First-principles data

NbW2Mo (Fm-3m) / r²SCAN / mean atomic volume 16.3 Å3/atom
CaMg2MnSe4 (Fmmm), P substituting for Se (next to 1 Ca, 4 Mg and 1 Mn), 1 in 16 / PET-OMat-S (machine-learned potential) / energy of substitution 1.43 eV